DFT results

formula & symmetry & functional & result \\
\hline
Y$_{4}$PdAg$_{3}$ & P4/mmm, No. 123 & DFT-r2SCAN & interband ε2 (3 eV) 5.1; interband ε2 (5 eV) 6.9 \\
Ba$_{3}$Pt$_{2}$Sn$_{3}$ & Cmcm, No. 63 & DFT-r2SCAN & interband ε2 (3 eV) 9.5; interband ε2 (5 eV) 6.7 \\
Ba$_{3}$Pd$_{2}$Zn$_{9}$ & Immm, No. 71 & DFT-r2SCAN & interband ε2 (3 eV) 6.8; interband ε2 (5 eV) 4.1 \\
Ta$_{2}$WMo$_{2}$Si$_{3}$ & Ibam, No. 72 & DFT-r2SCAN & interband ε2 (0.5 eV) 69; interband ε2 (0.75 eV) 66; interband ε2 (1 eV) 61; interband ε2 (1.25 eV) 42; interband ε2 (1.5 eV) 34; interband ε2 (2 eV) 23 \\
Hf$_{2}$MnB$_{2}$ & P4/mbm, No. 127 & DFT-r2SCAN & interband ε2 (0.5 eV) 39; interband ε2 (0.75 eV) 35; interband ε2 (1 eV) 28; interband ε2 (1.25 eV) 18; interband ε2 (1.5 eV) 16; interband ε2 (2 eV) 19 \\
Nb$_{2}$Ni$_{2}$Sn & Cmmm, No. 65 & DFT-r2SCAN & interband ε2 (0.5 eV) 54; interband ε2 (0.75 eV) 40; interband ε2 (1 eV) 32; interband ε2 (1.25 eV) 25; interband ε2 (1.5 eV) 28; interband ε2 (2 eV) 26 \\
Mg4AuZn & I422 & DFT-r2SCAN & interband ε2 (0.5 eV) 92; interband ε2 (0.75 eV) 76; interband ε2 (1 eV) 82; interband ε2 (1.25 eV) 46; interband ε2 (1.5 eV) 25; interband ε2 (2 eV) 12 \\
Pa$_{5}$Zr & C2/m, No. 12 & DFT-r2SCAN & interband ε2 (0.5 eV) 209; interband ε2 (0.75 eV) 120; interband ε2 (1 eV) 91; interband ε2 (1.25 eV) 72; interband ε2 (1.5 eV) 54; interband ε2 (2 eV) 32 \\
Ni$_{8}$Ge$_{2}$Sb & C2/m, No. 12 & DFT-r2SCAN & interband ε2 (0.5 eV) 57; interband ε2 (0.75 eV) 48; interband ε2 (1 eV) 35; interband ε2 (1.25 eV) 25; interband ε2 (1.5 eV) 21; interband ε2 (2 eV) 15 \\
Sr$_{2}$Cu$_{4}$AgSb$_{3}$ & P$\bar{4}$m2, No. 115 & DFT-r2SCAN & interband ε2 (3 eV) 13; interband ε2 (5 eV) 6.6 \\
VCr3 & Fm-3m & DFT-r2SCAN & interband ε2 (0.5 eV) 44; interband ε2 (0.75 eV) 15; interband ε2 (1 eV) 3.3; interband ε2 (1.25 eV) 4.9; interband ε2 (1.5 eV) 9.9; interband ε2 (2 eV) 30 \\
HfNiRhPt & Pmmm, No. 47 & DFT-r2SCAN & interband ε2 (3 eV) 27; interband ε2 (5 eV) 9.1 \\
PdRh$_{2}$Te$_{2}$ & Ibam, No. 72 & DFT-r2SCAN & interband ε2 (0.5 eV) 73; interband ε2 (0.75 eV) 48; interband ε2 (1 eV) 31; interband ε2 (1.25 eV) 37; interband ε2 (1.5 eV) 32; interband ε2 (2 eV) 22 \\
SrNi$_{2}$GeP & I4mm, No. 107 & DFT-r2SCAN & interband ε2 (3 eV) 7.9; interband ε2 (5 eV) 6.7 \\
Zr$_{3}$Mo & P4/mmm, No. 123 & DFT-r2SCAN & interband ε2 (3 eV) 17; interband ε2 (5 eV) 9.7 \\
NiRh$_{4}$Pt$_{3}$ & I4/mmm, No. 139 & DFT-r2SCAN & interband ε2 (0.5 eV) 187; interband ε2 (0.75 eV) 93; interband ε2 (1 eV) 61; interband ε2 (1.25 eV) 48; interband ε2 (1.5 eV) 39; interband ε2 (2 eV) 27 \\
Sr$_{3}$Au$_{4}$Al$_{7}$ & C2/m, No. 12 & DFT-r2SCAN & interband ε2 (0.5 eV) 73; interband ε2 (0.75 eV) 73; interband ε2 (1 eV) 51; interband ε2 (1.25 eV) 38; interband ε2 (1.5 eV) 30; interband ε2 (2 eV) 20 \\
TiRh5Zn2 & I4/mmm & DFT-r2SCAN & interband ε2 (3 eV) 23; interband ε2 (5 eV) 6.3 \\
Mg$_{2}$Zn$_{15}$Ga$_{2}$ & R$\bar{3}$m, No. 166 & DFT-r2SCAN & interband ε2 (3 eV) 12; interband ε2 (5 eV) 2.1 \\
Sr$_{2}$LaSe$_{3}$ & P$\bar{3}$m1, No. 164 & r2SCAN+rVV10 & interband ε2 (0.5 eV) 0.19; interband ε2 (0.75 eV) 2.9; interband ε2 (1 eV) 11; interband ε2 (1.25 eV) 2.9; interband ε2 (1.5 eV) 1.2; interband ε2 (2 eV) 2.9 \\
Mg$_{3}$Ir$_{4}$Ga$_{4}$ & Immm, No. 71 & DFT-r2SCAN & interband ε2 (3 eV) 13; interband ε2 (5 eV) 7.5 \\
Y$_{4}$Ru$_{3}$Zn & P4/mmm, No. 123 & DFT-r2SCAN & interband ε2 (3 eV) 12; interband ε2 (5 eV) 9.8 \\
CoBiAs & P2$_{1}$/c, No. 14 & DFT-r2SCAN & interband ε2 (0.5 eV) 15; interband ε2 (0.75 eV) 25; interband ε2 (1 eV) 27; interband ε2 (1.25 eV) 27; interband ε2 (1.5 eV) 29; interband ε2 (2 eV) 33 \\
TiAsS & Immm, No. 71 & DFT-r2SCAN & interband ε2 (0.5 eV) 33; interband ε2 (0.75 eV) 15; interband ε2 (1 eV) 12; interband ε2 (1.25 eV) 15; interband ε2 (1.5 eV) 18; interband ε2 (2 eV) 25 \\